First-principles data

## Si₂SeS₃ [P4₂/nmc, no. 137]
r2SCAN+rVV10 results
V/N: 23.2 Å³ per atom

## Cs2CuPdI5 [P4/mmm], (111) surface
r²SCAN results
remark: perhaps lowered by a distortion
surface formation energy: 0.07 J m-2

## CaYNi₄ [R3̄m, no. 166]
r²SCAN results
compression modulus: 112 GPa

## AgTaO₃ [C2/m, no. 12]
r²SCAN results
G-modulus: 27 GPa
E: 72 GPa

## Ag₂HgSiSeS₃ [Cm, no. 8], (010) face
r²SCAN results
remark: on (010), next to Hg and S
r2SCAN E_act for H₂_ads dissociation: 0.83 eV
r2SCAN E_act for surface dissociation of H₂ (gas-phase initial state): 0.76 eV
H₂ dissociation TS energy (r2SCAN): 0.76 eV

## Sc₂HfCO₂ [P6₃/mmc, no. 194], (101̄2) face
r²SCAN results
work function: 3.02 eV

## CuMg₁₄AlO₁₆ [Pmmm, no. 47]
r²SCAN results
net spin moment: 0.00 Bohr magnetons per atom

## KLiBa2Th4CO3F12 [Cmmm]
G0W0 from r2SCAN results
calculated G₀W₀ gap: 5.08 eV